Simulation summary

formula & space group & case & theory & remark & formation energy [eV per atom] \\
\hline
LaAg$_{3}$Sb$_{2}$ & P$\bar{3}$m1 & - & SCAN & doubtful: it includes the strain energy of another functional's geometry & -0.5 \\
Ta$_{2}$Sn$_{3}$Se$_{10}$ & P$\bar{3}$m1 & - & r2SCAN+D3(BJ) & - & -0.6 \\
ordered In$_{0.5}$Al$_{0.5}$Te & Cm & - & LDA & doubtful: it includes the strain energy of another functional's geometry & -0.3 \\
K2TaNbO6 & P4/mmm & - & r²SCAN & - & -2.8 \\
Cs$_{2}$LiRhF$_{6}$ & Fm$\bar{3}$m & - & MS2 & - & -2.4 \\
KCuS & Cmcm & - & r2SCAN+D4 & doubtful: it includes the strain energy of another functional's geometry & -0.9 \\
Ga$_{2}$Al$_{5}$Sb$_{7}$ & R3m & - & PET-OMat-S (machine-learned potential) & - & -0.1 \\
Pt$_{2}$FeCo & Imm2 & - & LDA & doubtful: it includes the strain energy of another functional's geometry & 0.0 \\
CoCu$_{2}$In$_{3}$ & P$\bar{3}$m1 & - & rVV10 & - & 0.2 \\
Be$_{2}$SnPbSb$_{4}$ & I$\bar{4}$ & - & GGA-PBEsol & - & 0.1 \\
Ta2Nb2SiC2 & R3m & R3m order with 21% unlike pairs & GGA-PBEsol & - & -0.5 \\
Sc$_{4}$IrCoAu$_{2}$ & R$\bar{3}$m & - & vdW-DF2 & doubtful: it includes the strain energy of another functional's geometry & -0.7 \\
MgIr$_{2}$O$_{6}$ & P$\bar{4}$2$_{1}$m & - & r²SCAN & - & -1.3 \\
Ru2Te3 & R-3 & - & r²SCAN & - & -0.2 \\
Y$_{5}$Mo$_{2}$S$_{12}$ & C2/m & - & GGA-PBEsol & - & -1.6 \\
Sr$_{2}$Mo$_{2}$NO$_{5}$ & P4/mmm & - & GGA-PBEsol & - & -2.3 \\